- VFePt (Cmcm): DFT-r2SCAN formation energy -0.4 eV atom⁻¹
- scandium trialuminide (P6_3/mmc): DFT-r2SCAN Re(ε) at 633 nm -1.6, ε″(633 nm) 30
- LaAu3Ge2 (C2/m): DFT-r2SCAN Ge 4s PDOS per atom integrated over occupied states 1.6, DOS-weighted average of E − EF over occupied Ge 4s states -8.76 eV, Ge 4p PDOS per atom integrated over occupied states 3.0, DOS-weighted average of E − EF over occupied Ge 4p states -3.45 eV
- Y2CuSn6 (Cmmm): DFT-r2SCAN ε2^inter(0.5 eV) 86, ε2^inter(0.75 eV) 71, ε2^inter(1 eV) 41, ε2^inter(1.25 eV) 35, ε2^inter(1.5 eV) 34, ε2^inter(2 eV) 24
- Ti3Au4 (I4/mmm): DFT-r2SCAN N(EF) with SOC 0.51 per eV per atom
- YbV2O6 (C2/m): r2SCAN+U average Bader volume per Yb atom 12.9 Å3, average Bader volume per V atom 6.6 Å3, average Bader volume per O atom 13.4 Å3
- Sm2Mo4O15 (P-1): DFT-HSE06 (remark: 4f levels left out) calculated band-gap energy 3.9 eV
- Na2MnSn2S6 (C2/m): DFT-r2SCAN DOS effective mass md* of the conduction band 1.2 m_0, effective density of states in the conduction band at 300 K 3.1e+19 cm⁻³, CB1–CB2 separation within the CBM spin channel 0.24 eV, mh* 3.5 m_0, density of states effective mass of holes 8.0 m_0, effective density of states in the valence band at 300 K 5.7e+20 cm⁻³